formula, system, theory, Ru-C distance in the transition state (breaking bond) [Å], magnitude of the transition state's imaginary frequency (rigid slab) [cm-1], net Bader charge on the adsorbate in the transition state [e], zero-point correction to the forward barrier [eV]
reaction Ru(CH2CHCHCH2)(PhEt)* → Ru(CH2CHCHCH2)* + PhEt* on Ru(10-15) precovered with 11.8 H per nm², "1.69 nm² cell, PhEt: ethylbenzene", rev-vdW-DF2, 2.40, 108, -0.34, -0.02